Computed values

crystal; system; method; remark; result
amorphous In-Zn oxide (In:Zn = 1:1); O atom (bonded to 2 In and 2 Zn at 2.07 to 2.18 Å), defect-free, quenched sample 4; HSE06 on r²SCAN geometries; "such values missed their lab check; a learned potential made the glass"; quadrupole coupling C_Q of ¹⁷O -3.67 MHz
low-density a-InGaZnO₄ model with ρ = 5.24 g·cm⁻³; "O atom (neighbours In at 2.07 Å (which has 4 O), In at 2.16 Å (5 O), In at 2.18 Å (6 O); 3.63 Å from the defect) at an O vacancy holding two H (charge 0; as two H on metals; the missing O was bonded to 2 Ga and 2 Zn; nearest metals Ga at 1.8 Å, Zn at 2.1 Å, Ga at 2.7 Å, Zn at 2.7 Å and Zn at 3.6 Å)"; r²SCAN; "such values missed their lab check; a learned potential made the glass; includes a lasting rearrangement of the glass"; "quadrupole coupling C_Q of ¹⁷O 4.74 MHz; field-gradient asymmetry η 0.23"
a-InGaZnO (In:Ga:Zn = 1:3:2); "O atom (bonded to 3 Ga; 2.57 Å from the defect) at an O vacancy holding two H (charge 0; as two H on metals; the missing O was bonded to 2 Ga and 1 Zn; nearest metals Ga at 1.9 Å, Ga at 2.0 Å, Zn at 2.2 Å, Ga at 3.1 Å and Ga at 3.2 Å)"; HSE06 on r²SCAN geometries; "such values missed their lab check; a learned potential made the glass"; quadrupole coupling C_Q of ¹⁷O 5.66 MHz
a-InGaZnO (In:Ga:Zn = 3:1:1); O atom (bonded to 2 In, 1 Ga and 1 Zn at 1.99 to 2.18 Å), non-defective cell, melt-quench realization 1; HSE06 on r²SCAN geometries; "such values missed their lab check; a learned potential made the glass"; quadrupole coupling C_Q of ¹⁷O 2.52 MHz
amorphous In-Ga-Zn oxide (In:Ga:Zn = 4:2:3); "O atom (bonded to 1 In and 2 Zn; to 2 In and 2 Zn without the defect; 1.88 Å from the defect) at interstitial H (charge -1; as a hydroxyl; nearest metals Zn at 2.5 Å, In at 2.5 Å, In at 2.5 Å, In at 2.7 Å and Zn at 2.9 Å)"; HSE06 on r²SCAN geometries; "such values missed their lab check; a learned potential made the glass; it may ionize in a larger cell; metals trap two of the electrons, and in HSE06 such forms are almost never as stable as charge +1"; quadrupole coupling C_Q of ¹⁷O -2.10 MHz
a-InGaZnO (In:Ga:Zn = 3:1:2); "O atom (bonded to 4 In; 2.51 Å from the defect) at an O vacancy holding one H (charge +1; as H on metal; the missing O was bonded to 4 In; nearest metals In at 2.0 Å, In at 2.3 Å, In at 2.4 Å, In at 2.4 Å and In at 3.4 Å)"; r²SCAN; "such values missed their lab check; a learned potential made the glass; the structure isn't a minimum in HSE06; includes a lasting rearrangement of the glass"; "quadrupole coupling C_Q of ¹⁷O 2.39 MHz; field-gradient asymmetry η 0.77"
a-InGaZnO (In:Ga:Zn = 2:2:1); O atom (bonded to 1 In and 2 Ga at 1.80 to 2.19 Å), non-defective cell, melt-quench realization 5; HSE06 on r²SCAN geometries; "such values missed their lab check; a learned potential made the glass"; quadrupole coupling C_Q of ¹⁷O 5.29 MHz
a-InGaZnO (In:Ga:Zn = 1:2:1); "O atom (bonded to 3 Ga; 3.45 Å from the defect) at an O vacancy (charge +2; the missing O was bonded to 2 Ga and 1 Zn; nearest metals Zn at 2.1 Å, Ga at 2.7 Å, Ga at 2.9 Å, Ga at 3.3 Å and Ga at 3.3 Å)"; HSE06 on r²SCAN geometries; "such values missed their lab check; a learned potential made the glass; includes a lasting rearrangement of the glass"; quadrupole coupling C_Q of ¹⁷O 5.74 MHz